[PBEsol+DMFT] Ta2O5 (Pmmn), Rh substituting for Ta, 12.5% Rh: largest persistent d-electron local moment in the paramagnet = 1.022 μB, max. instantaneous d moment = 1.644 μB